DFT results

1. ordered W0.8Mo0.2(110) surface in #12, 8.5 Å film: GGA-PBE density of states N(E) averaged over approximately EF ± 0.2 eV 0.783 states/eV per atom
2. TiPdSi2 in #11: r²SCAN density of states N(E) averaged over approximately EF ± 0.2 eV 0.290 states/eV per atom
3. D022 TaPd3(100) surface, 3.9 Å film: GGA-PBE density of states N(E) averaged over approximately EF ± 0.2 eV 1.138 states/eV per atom
4. rutile-type RuO2(100) surface, 6.7 Å film: r²SCAN density of states N(E) averaged over approximately EF ± 0.2 eV 0.613 states/eV per atom
5. MnBi, film, in (10-10) orientation,, about 11 Å thick: GGA-PBEsol density of states N(E) averaged over approximately EF ± 0.2 eV 0.517 states/eV per atom, spin polarisation near the Fermi level -4.93 %, maximum atom-resolved spin moment 3.592 Bohr magnetons
6. beta-brass (CuZn) in #221, (110) slab, 12.4 Å film: LDA (remark: doubtful) density of states N(E) averaged over approximately EF ± 0.2 eV 0.292 states/eV per atom
7. fluorite-type PtSn2(111) surface in #225, 3.8 Å film: GGA-PBEsol density of states N(E) averaged over approximately EF ± 0.2 eV 0.747 states/eV per atom
8. VP, (10-10) film, about 8 Å thick, with S for the outermost P: WC density of states N(E) averaged over approximately EF ± 0.2 eV 0.981 states/eV per atom, spin polarisation near the Fermi level -0.08 %, maximum atom-resolved spin moment 0.276 Bohr magnetons
9. body-centered tetragonal In(001) surface, 18.3 Å film: GGA-PBE (remark: doubtful) density of states N(E) averaged over approximately EF ± 0.2 eV 0.583 states/eV per atom
10. CuO, film, in (101) orientation,, about 8 Å thick: AM05 density of states N(E) averaged over approximately EF ± 0.2 eV 0.668 states/eV per atom
11. BaSn(001) surface in #63, 14.2 Å film: MS2 (remark: doubtful) density of states N(E) averaged over approximately EF ± 0.2 eV 0.414 states/eV per atom
12. ordered PtGe0.5Si0.5, film, in (100) orientation,, about 7 Å thick ({110} on the underlying tetragonal axes), with Sn for the outermost Ge: GGA-PBEsol density of states N(E) averaged over approximately EF ± 0.2 eV 0.340 states/eV per atom
13. La2PtAuAl6 in #8: GGA-PBEsol (remark: doubtful) density of states N(E) averaged over approximately EF ± 0.2 eV 0.366 states/eV per atom
14. VTiO4(100) surface in #65, 9.8 Å film: GGA-PBE density of states N(E) averaged over approximately EF ± 0.2 eV 0.332 states/eV per atom, spin polarisation near the Fermi level 97.24 %, maximum atom-resolved spin moment 0.995 Bohr magnetons
15. Sr2CuO4(001) surface in #139, 18.1 Å film: LDA (remark: doubtful) density of states N(E) averaged over approximately EF ± 0.2 eV 0.365 states/eV per atom
16. ErRuNiSi2 in #119: GGA-PBE density of states N(E) averaged over approximately EF ± 0.2 eV 1.063 states/eV per atom, spin polarisation near the Fermi level -58.96 %, maximum atom-resolved spin moment 2.565 Bohr magnetons
17. PtNiSi2(010) surface in #26, 17.4 Å film: LDA density of states N(E) averaged over approximately EF ± 0.2 eV 0.418 states/eV per atom
18. TiSTe in #156, 2D sheet, 4 layers: GGA-PBEsol (remark: doubtful) density of states N(E) averaged over approximately EF ± 0.2 eV 0.404 states/eV per atom
19. Ti2CN in #123: GGA-PBEsol density of states N(E) averaged over approximately EF ± 0.2 eV 0.309 states/eV per atom, ⟨vF⟩ 6.075 10⁵ m/s
20. Mn(001) surface in #225, 13.8 Å film: GGA-PBE (remark: doubtful) density of states N(E) averaged over approximately EF ± 0.2 eV 1.587 states/eV per atom
21. fcc Cu(111) surface, 10.3 Å film: GGA-PBEsol density of states N(E) averaged over approximately EF ± 0.2 eV 0.314 states/eV per atom
22. TiMoS4 in #8: LDA density of states N(E) averaged over approximately EF ± 0.2 eV 0.587 states/eV per atom
23. LaTiSi2(100) surface in #31, 9.3 Å film: LDA density of states N(E) averaged over approximately EF ± 0.2 eV 0.772 states/eV per atom
24. Janus PtSSe in P3m1, sheet, 3 layers: GGA-PBE (remark: doubtful) density of states N(E) averaged over approximately EF ± 0.2 eV 0.152 states/eV per atom